Formula & Symmetry & Functional & Theoretical band gap E_g [eV] \\
\hline
LiRhF4 & I41md & DFT-HSE06 & 3.75 \\
K4HfTe4 & Pnma, orthorhombic & r²SCAN+rVV10 & 2.78 \\